Simulation summary

transition-state theory on optB88-vdW//r2SCAN+rVV10 run on amorphous Al2O3 with 7.2 OH per nm², reaction O-H* + Mo(MeCp)(CO)2(NO) → O-Mo(CO)2(NO)* + MeCpH (Mo(MeCp)(CO)2(NO) = dicarbonyl(methylcyclopentadienyl)(nitrosyl)molybdenum) at a full inhibitor layer of bis(dimethylamino)dimethylsilane (bound by SiMe2(NMe2)2 + H* → SiC4H12N* + C2H7N; 1.8 per nm²), 1.11 nm² cell, gas at 10 Pa (remark: not checked against measurements; an unconfirmed saddle; one patch of a glass that a learned potential made; the slab has a lower form; with estimated vibrations) finished: log10[k(250 °C)/s⁻¹] for the adsorbed precursor state reacting = -8.7
DFT-r2SCAN run on hafnium disilicide [Cmcm], off-center N on the Si site, Si site, Wyckoff 4c, nearest neighbor Si, d_NN = 2.39 Å (remark: not checked against measurements) finished: E_f − E_f,min for N sites, Hf-rich limit bounded by zero native defect formation energy = 0.00 eV, E_f − E_f,min for N sites, Si-rich limit bounded by zero native defect formation energy = 1.24 eV, formation energy relative to the most stable N site, at the midpoint of the chemical potential range = 0.05 eV
r2SCAN+rVV10 run on gallium antimonide-I, W_i (remark: this charge state isn't settled) finished: nearest-neighbour W–Ga distance, charge state +2 = 2.62 angstrom
optB88-vdW//rev-vdW-DF2 run on cobalt monosilicide (3 1 0) surface [P213], outer planes as cut: Si/Co/Si/Co at depths of 0.0/0.1/0.4/0.6 Å (remark: not checked against measurements) finished: E_vac − E_F = 4.8 eV [observed: CoSi (P213): work function 4.87 eV (polycrystal)]
r2SCAN-D4//ωB97X-D3(BJ) run on loss of H⁻ from AsHBr2 on gas-phase electron attachment to leave neutral AsBr2 (remark: not checked against measurements) finished: thermodynamic threshold (T = 0 K) = 1.97 eV
binary-encounter-Bethe (BEB) theory on Hartree-Fock orbitals with an ωB97M-V threshold run on gaseous HfCl4(CO), name: carbonyltetrachlorohafnium (remark: not checked against measurements; Hartree-Fock's electronic state may differ from DFT's) finished: maximum total electron ionization cross section σ_max = 17.7 Å², electron energy at the ionization cross section maximum = 76 eV
rev-vdW-DF2 run on Ga in place of one Ru atom 0.8 Å below the stepped Ru(10-15) surface (remark: this method missed its lab check on pure metals) finished: substitution energy of Ga for Ru (Ga referenced to gas-phase GaH3 minus 3/2 H2, Ru to solid Ru) = -2.84 eV, segregation energy relative to the equivalent site 3.9 Å below the surface (negative if this site is favored) = -1.27 eV
RPBE on rescaled r2SCAN geometries run on NbN [P-6m2], interstitial H, under 1 bar of H2, if no compound forms (remark: not checked against measurements) finished: log10 of the hydrogen solubility (atoms per host atom) at 100 °C = -16.6, log10 of the hydrogen solubility (atoms per host atom) at 400 °C = -10.9, log10 of the hydrogen solubility (atoms per host atom) at 800 °C = -8.3
DFT-r2SCAN run on the fcc Ir(111) / 4 atomic planes of rock-salt TaN(001) / fcc Ir(111) junction, listed from the bottom up, matched at 15:10:15 surface cells, strained by up to 1.5%, each crystal's close-packed rows turned from the last one's by 4° then 4°, the two leads twinned (remark: an idealized interface) finished: Bader charge per area on the lower Ir (positive = electron loss) = -5.7 e/nm², total Bader net charge of the TaN divided by cross-sectional area = 11.3 e/nm², Bader charge transfer per unit area, top Ir (positive when this Ir donates electrons) = -5.7 e/nm²
DFT-r2SCAN run on interstitial O2 in amorphous InGaZnO_x (In:Ga:Zn = 1:1:2), charge -2, as a peroxide ion, with O bonded to Ga at 1.98 Å, Zn at 2.31 Å, Zn at 2.37 Å, and O bonded to Ga at 1.97 Å, Zn at 1.98 Å (remark: a learned potential made the glass) finished: interatomic distance in the O–O bond = 1.486 angstrom, highest harmonic vibrational frequency of the defect atoms (host fixed) = 871 cm^-1, Bader charge averaged over those O atoms = -0.72 e
r2SCAN+rVV10 run on Cu native-oxide surrogate, Cu2O(100) with 5.6 bridging OH per square nanometer, reaction O-H* + Mo(NMe2)4 → O-Mo(NMe2)3* + HNMe2 (Mo(NMe2)4 = tetrakis(dimethylamido)molybdenum), supercell area of 1.43 nm² finished: H–N separation at the saddle point for the bond that forms = 1.11 angstrom, Mo–O separation at the saddle point for the bond that forms = 2.96 angstrom, d_TS(O–H) of the bond cleaved in the reaction = 1.46 angstrom, d_TS(Mo–N) of the bond cleaved in the reaction = 2.10 angstrom, lower bound on the magnitude of the imaginary vibrational frequency at the transition state = 29 cm^-1, zero-point correction to the TS energy referenced to the separated reactants = 0.05 eV
rev-vdW-DF2 run on AlCl3 adsorbed on bare Co(0001), coverage 1.19 per nm², intact (remark: the same calculation in r2SCAN+rVV10 missed its lab check; at best metastable, as a reacted form is lower in r2SCAN+rVV10) finished: energy of adsorption from half an isolated Al2Cl6 molecule = -1.09 eV